Simulation summary

## (100)-oriented tetragonal PbCs2F2Cl2 surface in #139, thickness t = 9.7 Å
r2SCAN+SOC results
ionization potential: 5.59 eV

## FrScSe2 in P63/mmc, (11-20) surface, 6.0 Å film
HSE06 hybrid DFT results
mean distance to the nearest neighbour: 2.856 Å
distance between the film's outermost nuclei: 5.594 Å
shortest distance between two atoms: 2.538 Å

## (010)-oriented orthorhombic Ni5Fe surface in #65, thickness t = 5.2 Å
DFT (PBEsol) results
largest spin moment on one atom: 2.782 μB

## InGa4Al2P7 in R3m, neutral In-on-P antisite (site 3 of 7), 42-atom cell
HSE06 hybrid DFT results
computed widest gap near the Fermi level: 0.778 eV
computed gap between filled and empty levels: 0.000 eV

## rhombohedral CrIn2ScO6 in #146, gallium at the indium position (Ga_In) (site 2 of 2), substitution level 1/8
HSE06 hybrid DFT results
computed widest gap near the Fermi level: 3.648 eV
computed gap between filled and empty levels: 3.648 eV
net spin moment of the cell: 12 μB
largest spin moment on one atom: 2.625 μB

## monoclinic TaBa5N4F2 in #8, phosphorus at the nitrogen position (P_N) (4-fold site), substitution level 1/12
BEEF-vdW results
remark: doubtful: it includes the strain energy of another functional's geometry
substitution energy: 0.08 eV

## hexagonal AlRuTi6C4 in #187
SOGGA11 results
density of states within about 0.4 eV of the Fermi level: 0.399 states/eV per atom

## (100)-oriented D022 Al3Nb surface, thickness t = 7.6 Å
r2SCAN meta-GGA results
mean distance to the nearest neighbour: 2.686 Å
distance between the film's outermost nuclei: 5.753 Å
shortest distance between two atoms: 2.665 Å

## rhombohedral GaZr2N in #160
HSE06 hybrid DFT results
remark: doubtful: it includes the strain energy of another functional's geometry
formation energy: -1.23 eV per atom

## orthorhombic Co5B2P in #69, ruthenium at the cobalt position (Ru_Co) (4-fold site), substitution level 1/20
r2SCAN meta-GGA results
substitution energy: 0.82 eV

## (010)-oriented monoclinic Ga3InP2As2 surface in #8, thickness t = 10.0 Å
r2SCAN meta-GGA results
electron affinity: 4.12 eV

## U2CrN3 in Immm, (010) surface, 7.4 Å film
DFT-LDA results
remark: doubtful
surface energy: 2.67 J/m²

## (001)-oriented orthorhombic AuPd6Fe2 surface in #69, thickness t = 11.7 Å
r2SCAN meta-GGA results
work function: 4.74 eV

## BC8 Si, substitutional molybdenum atom (Mo_Si), substitution level 1/64
r2SCAN+rVV10 results
remark: doubtful: the moment doesn't fit the electron count, so bands are partly filled on this k-mesh
net spin moment of the cell: 1.787 μB
largest spin moment on one atom: 1.251 μB

## orthorhombic Al4PdRu3 in #47, neutral aluminum vacancy (V_Al) (next to 6 Al, 2 Pd and 6 Ru), 32 atoms per supercell
DFT (PBEsol) results
density of states within about 0.4 eV of the Fermi level: 0.649 states/eV per atom

## (10-10)-oriented hexagonal Ga3RuCa2 surface in #194, thickness t = 4.7 Å
PET-OMAD-S (machine-learned potential) results
surface energy: 0.78 J/m²